Q: What does r²SCAN+rVV10 give for zinc blende GaN with Be on 4.17% of the cation sites and Hf on 4.17% of the cation sites (stress-free, one quasi-random Ga44Be2Hf2N48 cell) (remark: not checked against measurements)?
A: The energy relative to the wurtzite phase is 24.9 meV per formula unit.

Q: What does r2SCAN give for rocksalt-structured AlN with 16.7% of its cation sites taken by Be and 16.7% by Zr (stress-free, one quasi-random Al32Be8Zr8N48 cell) (remark: the same calculation in r2SCAN+rVV10 missed its lab check)?
A: The energy relative to the wurtzite phase is 276.4 meV per formula unit.

Task: estimate the HSE06 on r²SCAN+rVV10 geometries result for layered hexagonal ZnO, held flat, with La substituted on 12.5% of cation sites and 6.25% of cation sites left vacant for charge compensation (stress-free, one quasi-random Zn39La6O48 cell) (remark: not checked against measurements).
Answer: energy relative to the wurtzite phase 156.7 meV per formula unit

Q: What does HSE06 on r²SCAN+rVV10 geometries give for Ga-Lu codoped zincblende AlN with 16.7% and 16.7% of the cations replaced, respectively (stress-free, one quasi-random Al32Ga8Lu8N48 cell) (remark: not checked against measurements)?
A: The energy relative to the wurtzite phase is 57.7 meV per formula unit.

Task: estimate the LDA result for layered hexagonal GaN co-doped with 8.33 cat% Ca and 8.33 cat% Sn, held flat (stress-free, one quasi-random Ga40Ca4Sn4N48 cell) (remark: not checked against measurements).
Answer: energy relative to the wurtzite phase 378.9 meV per formula unit

Q: What does PBEsol give for Li-P codoped zincblende AlN with 4.17% and 4.17% of the cations replaced, respectively (stress-free, one quasi-random Al44Li2P2N48 cell) (remark: not checked against measurements)?
A: The energy relative to the wurtzite phase is 71.1 meV per formula unit.

Q: What does LDA give for Sr-Ti codoped zincblende AlN with 4.17% and 4.17% of the cations replaced, respectively (stress-free, one quasi-random Al44Sr2Ti2N48 cell) (remark: not checked against measurements)?
A: The energy relative to the wurtzite phase is 67.1 meV per formula unit.

Q: What does PBEsol give for (Si, C)-codoped rock-salt AlN with 2.08% of the cations replaced by Si and 2.08% of the anions by C (stress-free, one quasi-random Al47SiCN47 cell) (remark: the same calculation in r2SCAN+rVV10 missed its lab check)?
A: The energy relative to the wurtzite phase is 232.3 meV per formula unit.

Q: What does r²SCAN+rVV10 give for Mg-Sn codoped zincblende GaN with 25% and 25% of the cations replaced, respectively (stress-free, one quasi-random Ga24Mg12Sn12N48 cell) (remark: not checked against measurements)?
A: The energy relative to the wurtzite phase is 19.0 meV per formula unit.

Q: What does LDA give for Ca-doped layered hexagonal ZnS (25% of cation sites, layers held flat) (stress-free, one quasi-random Zn36Ca12S48 cell) (remark: not checked against measurements)?
A: The energy relative to the wurtzite phase is 198.6 meV per formula unit.

Q: What does HSE06 on r²SCAN+rVV10 geometries give for halite-structured GaN with a cation-site Ca occupancy of 18.8% and compensating nitrogen vacancies making up 6.25% of the N sublattice (stress-free, one quasi-random Ga39Ca9N45 cell) (remark: the same calculation in r2SCAN+rVV10 missed its lab check)?
A: The energy relative to the wurtzite phase is 472.9 meV per formula unit.

Q: What does PBEsol give for layered hexagonal (held flat) AlN with Mg on 12.5% of the cation sites and Hf on 12.5% of the cation sites, with the dopants filling adjacent basal planes in turn (stress-free, Al36Mg6Hf6N48 cell) (remark: not checked against measurements)?
A: The energy relative to the wurtzite phase is 127.2 meV per formula unit.